Within TASK, Cd2Ta2O7 (space group Fd-3m) is found to have a computed offset of the lowest direct gap above the band gap from the TASK meta-GGA of 0.32 eV. gamma-TiCu (space group P4/nmm) was studied in isotropic Eliashberg theory in r2SCAN, where its superconducting transition temperature from isotropic Eliashberg theory equals 0.0 K. Within Boltzmann equation in r2SCAN+rVV10, Ge3Te4 (space group R-3m) is found to have an off-diagonal fraction κ<sub>OD</sub>/κ<sub>L</sub> at 300 K (BTE, r2SCAN) of 9.00 % and a mean fractional phonon linewidth ⟨Γ/ω⟩ at T = 300 K from vdW-corrected r²SCAN of 2.6 %. Within r²SCAN, Sc<sub>6</sub>Se<sub>5</sub> (scandium selenide) (space group C2/m, No. 12) is found to have a shear modulus of 38 GPa and a tensile modulus of 98 GPa. Ti<sub>2</sub>NbC (titanium niobium carbide) (space group C2/m, No. 12) was studied in r²SCAN, where its formation energy from the elements equals -0.48 eV atom⁻¹. Mn<sub>5</sub>V<sub>4</sub>O<sub>12</sub> (manganese vanadium oxide) (space group C2/c, No. 15) was studied in r2SCAN+U, where its volume per atom equals 11.3 A^3/atom. AsN<sub>9</sub> (space group P2<sub>1</sub>/c, No. 14) was studied in HSE06+D3, where its computed band gap equals 4.54 eV. Ca2InPN4 (space group P21) was studied in r²SCAN, where its compression modulus equals 119 GPa.